Crystal	Case	Method	Remark	Result
free-standing ZrO2 slab (parent phase: monoclinic P21/c, orientation: (-111), cation layers: 6)	bare, doped with 1 N for O and 1 F for O per 44 Å² cell, dopants in the middle layers	LDA on r2SCAN+rVV10 geometries	not checked against measurements	solution energy of nitrogen for host + HF + NH3 → N-doped host + H2O 1.563 eV per N; absolute change on doping in the vacuum-level difference between the two faces 0.10 eV
unsupported (001) nanosheet comprising 6 cationic layers of orthorhombic Pca21-Hf0.5Zr0.5O2	polar axis c, Hf and Zr in alternate planes, 1×2 cell, with 2 × (OH⁻ added on the positive face and H⁺ added on the negative face), doped with 1 N for O and 1 F for O per 53 Å² cell, dopants in the outermost cation layer at the polarization's positive face	one-shot HSE06 on r2SCAN+rVV10 orbitals and geometries	not checked against measurements; includes a lasting rearrangement of the host	solution energy of nitrogen for host + HF + NH3 → N-doped host + H2O 0.102 eV per N
free-standing wurtzite (P6_3mc) ZnO(10-10) slab with 6 cation layers	(2×1) supercell, clean surfaces, 2 N_O + 1 V_O per 34 Å², dopants in the outermost cation layer	LDA on r2SCAN+rVV10 geometries	not checked against measurements	solution energy with NH3 consumed and H2O released 2.026 eV per N; doping-induced change in the vacuum level difference (dopant-side surface minus opposite surface) -0.57 eV
isolated TiO2(101) slab of 6 cation layers cleaved from bulk anatase (I41/amd)	2×1 cell, bare, doped with 2 N for O and 1 O vacancy per 39 Å² cell, dopants in the middle layers	LDA on r2SCAN+rVV10 geometries	not checked against measurements	solution energy with NH3 consumed and H2O released 2.633 eV per N; absolute change on doping in the vacuum-level difference between the two faces 0.06 eV